Crystal  Space group  Functional  Permittivity at 633 nm (ε1)  Permittivity at 633 nm (ε2)
Al3 Ir1 Rh2  P4/mmm, No. 123  DFT-r2SCAN  1.4  14
Mo1 P2 Ti1  P-3m1, No. 164  DFT-r2SCAN  -1.6  23